First-principles data

Task: estimate the DFT-PBEsol result for Ge$_{2}$Pd$_{2}$Y in I4/mmm, No. 139 (remark: without LO-TO splitting).
Answer: maximum zone-center phonon frequency (no LO-TO splitting) 272 cm-1

Task: estimate the DFT-r2SCAN result for Y3Co2Pd in P4/mmm.
Answer: length of lattice vector a 3.430 Å, unit-cell edge length c 10.26 Å, crystal density 6.753 g cm⁻³, average nearest-neighbor distance ⟨d$_{NN}$⟩ 2.941 Å and average distance between Pd and its 8 nearest neighbours 3.014 Å

Q: What does PET-MAD-S 1.6 (machine-learned potential) give for Al$_{3}$As$_{2}$In$_{3}$Sb$_{4}$ in P3m1, No. 156?
A: The V/N is 30 Å^3/atom.

Q: What does r²SCAN+D3(BJ) give for FO$_{3}$TeTl in P2$_{1}$/m, No. 11?
A: The relative permittivity ε$_{r}$ (electronic contribution, averaged over directions) is 4.000 and the n$_{avg}$ (long-wavelength limit, mean over directions) is 2.000.